Within transition-state theory on optB88-vdW//r²SCAN+rVV10, the reaction Mo(NtBu)2(NMe2)2 → Mo(NtBu)(NMe2)2* + NtBu* (Mo(NtBu)2(NMe2)2 = bis(tert-butylimido)bis(dimethylamido)molybdenum) at a full inhibitor layer of trimethoxy(propyl)silane (bound by Si(nPr)(OMe)3 → SiC5H13O2* + CH2O* + ½ H2; 2.0 per nm²) on bare Mo(110) (1.54 nm² cell, gas at 10 Pa) (remark: not checked against measurements; from a constrained structure, not a true saddle; its electronic state is in doubt; with estimated vibrations) is found to have a log10 of the rate constant of the reaction from the adsorbed state in s⁻¹ (250 °C) of -55.8.

The reaction O-[C3H9Si]* + Ta(NtBu)(NMe2)3 → O-Ta(NtBu)(NMe2)2* + [C3H9Si]NMe2 (Ta(NtBu)(NMe2)3 = (tert-butylimido)tris(dimethylamido)tantalum) at a full inhibitor layer of (dimethylamino)trimethylsilane (bound by SiMe3(NMe2) + H* → SiC3H9* + C2H7N; 0.7 per nm²) on methylated amorphous SiO2 with 2.8 Si-CH3/nm² and 1.4 OH/nm² (model of SiOCH) (1.45 nm² slab cell, gas phase at 10 Pa) was studied in transition-state theory on HSE06-D3(BJ)//r²SCAN+rVV10 (remark: not checked against measurements; from a constrained structure, not a true saddle; one patch of a glass that a learned potential made; the slab may have a lower form; with estimated vibrations), where its log10 of the rate constant of the reaction from the adsorbed state in s⁻¹ (250 °C) equals -6.8.

The reaction MoCl5 → MoCl4* + Cl* at a full inhibitor layer of HCOOH (bound by HCOOH → CHO2* + ½ H2; 7.4 per nm²) on pristine W(110) (1.48 nm² slab cell, gas phase at 10 Pa) was studied in transition-state theory on optB88-vdW//r²SCAN+rVV10 (remark: not checked against measurements; from a constrained structure, not a true saddle; the inhibitors move aside, over an unknown barrier; the top may be a constrained point on the way into the layer; with estimated vibrations), where its log10 of the rate constant of the reaction from the adsorbed state in s⁻¹ (400 °C) equals 3.2.

Within transition-state theory on HSE06-D3(BJ)//r²SCAN+rVV10, the reaction [C4H7O2]* + Ru(EtCp)2 → EtCp* + [C4H7O2]Ru(EtCp) (Ru(EtCp)2 = bis(ethylcyclopentadienyl)ruthenium) at a full inhibitor layer of butanoic acid (bound by nPrCOOH + NH2* → C4H7O2* + NH3; 4.3 per nm²) on a-Si3N4 with 4.3 NH2/nm² and 4.3 NH/nm² (1.16 nm² slab cell, gas phase at 10 Pa) (remark: not checked against measurements; from a constrained structure, not a true saddle; its edge-sharing tetrahedra may be unusually reactive; one patch of a glass that a learned potential made; the slab has a lower form; with estimated vibrations) is found to have a log10 of the rate constant of the reaction from the adsorbed state in s⁻¹ (250 °C) of -69.8.

The reaction O-H* + PH2(tBu) → O-PH2* + isobutane (PH2(tBu) = (tert-butyl)phosphine) on amorphous Al2O3 with 7.2 OH/nm² (1.11 nm² slab cell, gas phase at 10 Pa) was studied in transition-state theory on HSE06-D3(BJ)//r²SCAN+rVV10 (remark: r2SCAN+rVV10 missed its lab check on sticking probabilities; one patch of a glass that a learned potential made; other bonds change too; the slab has a lower form; with estimated vibrations), where its log10 of the rate constant of the reaction from the adsorbed state in s⁻¹ (250 °C) equals -15.1.

Within transition-state theory on rev-vdW-DF2//r²SCAN+rVV10, the reaction Ru(chd)(CO)3 → C9H7O3Ru* + H* (by C-H scission; Ru(chd)(CO)3 = tricarbonyl(1,3-cyclohexadiene)ruthenium) at a full inhibitor layer of (dimethylamino)trimethylsilane (bound by SiMe3(NMe2) → SiC5H14N* + ½ H2; 1.9 per nm²) on bare Ru(0001) (1.57 nm² cell, gas at 10 Pa) (remark: not checked against measurements; from a constrained structure, not a true saddle; the inhibitors move aside, over an unknown barrier; the top may be a constrained point on the way into the layer; with estimated vibrations) is found to have a log10 of the rate constant of the reaction from the adsorbed state in s⁻¹ (250 °C) of 0.4.

The reaction [C6H5N]H* + Hf(NMe2)4 → [C6H5N]Hf(NMe2)3* + HNMe2 (Hf(NMe2)4 = tetrakis(dimethylamido)hafnium) at a full inhibitor layer of aniline (bound by aniline + OH* → C6H6N* + H2O; 2.7 per nm²), less one molecule per cell, on amorphous MoO3 with 4.1 OH per nm² (a model of molybdenum's native oxide) (1.46 nm² cell, gas at 10 Pa) was studied in transition-state theory on rev-vdW-DF2//r²SCAN+rVV10 (remark: not checked against measurements; a higher saddle may lie on the way; a structure isn't fully relaxed; from a constrained structure, not a true saddle; its electronic state is in doubt; one patch of a glass that a learned potential made; with estimated vibrations), where its log10 of the rate constant of the reaction from the adsorbed state in s⁻¹ (250 °C) equals 2.3.

The reaction Ru(EtCp)(dmpd) → Ru(dmpd)* + EtCp* (Ru(EtCp)(dmpd) = (2,4-dimethylpentadienyl)(ethylcyclopentadienyl)ruthenium) at a full inhibitor layer of butanal (bound by butanal → C4H7O* + ½ H2; 5.6 per nm²) on bare TiN(100) (1.78 nm² cell, gas at 10 Pa) was studied in transition-state theory on optB88-vdW//r²SCAN+rVV10 (remark: not checked against measurements; a surface atom is drawn up, over an unknown barrier; from a constrained structure, not a true saddle; with estimated vibrations), where its log10 of the rate constant of the reaction from the adsorbed state in s⁻¹ (250 °C) equals -51.3.

Within transition-state theory on ωB97M-V//r²SCAN+rVV10, the reaction [C5H7O2]* + HfI4 → I* + [C5H7O2]HfI3* at a full inhibitor layer of acetylacetone (enol) (bound by Hacac + OH* → C5H7O2* + H2O; 3.3 per nm²), less one molecule per cell, on amorphous HfO2 with 6.7 OH per nm² (1.19 nm² cell, gas at 10 Pa) (remark: not checked against measurements; from a constrained structure, not a true saddle; one patch of a glass that a learned potential made; the constraint may raise the top; with estimated vibrations) is found to have a log10 of the rate constant of the reaction from the adsorbed state in s⁻¹ (250 °C) of -10.1.

Within transition-state theory on optB88-vdW//r²SCAN+rVV10, the reaction Hf(NMe2)4 → Hf(NMe2)3* + NMe2* (Hf(NMe2)4 = tetrakis(dimethylamido)hafnium) at a full inhibitor layer of HCOOH (bound by HCOOH → CHO2* + ½ H2; 6.7 per nm²) on pristine Cu(111) (1.48 nm² slab cell, gas phase at 10 Pa) (remark: not checked against measurements; a lower path may exist; the inhibitors move aside, over an unknown barrier; with estimated vibrations) is found to have a log10 of the rate constant of the reaction from the adsorbed state in s⁻¹ (250 °C) of 5.7.

The reaction MoCl5 → MoCl5* (between the inhibitors) at a full inhibitor layer of trimethoxy(propyl)silane (bound by Si(nPr)(OMe)3 → SiC6H15O3* + ½ H2; 1.8 per nm²) on pristine Pt(111) (1.67 nm² slab cell, gas phase at 10 Pa) was studied in transition-state theory on rev-vdW-DF2//r²SCAN+rVV10 (remark: not checked against measurements; from a constrained structure, not a true saddle; the adsorbed precursor is ionized, so this holds only at about one per cell; the inhibitors move aside, over an unknown barrier; the top may be a constrained point on the way into the layer; with estimated vibrations), where its log10 of the rate constant of the reaction from the adsorbed state in s⁻¹ (400 °C) equals 8.8.

The reaction MoCl5 → MoCl4* + Cl* at a full inhibitor layer of butylphosphonic acid (bound by BuPO3H2 + OH* → PC4H10O3* + H2O; 3.4 per nm²) on amorphous TiO2 with 4.1 OH/nm² (1.46 nm² slab cell, gas phase at 10 Pa) was studied in transition-state theory on optB88-vdW//r²SCAN+rVV10 (remark: not checked against measurements; a higher saddle may lie on the way; an unconfirmed saddle; one patch of a glass that a learned potential made; with estimated vibrations), where its log10 of the rate constant of the reaction from the adsorbed state in s⁻¹ (400 °C) equals 0.2.